crystal, system, theory, remark, "E(0/-1) − E_V, with E_V of amorphous HfO₂ [eV]"
O_i near the a-HfO₂/a-Al₂O₃ interface, "charge-dependent bonding (+1: 1 Al + 1 O, -2: 3 Al), 5.5 Å within a-Al₂O₃ from interface 1", HISS, one site in one model; a metastable level in HSE06; the same calculation in HSE06 missed its lab check, 2.33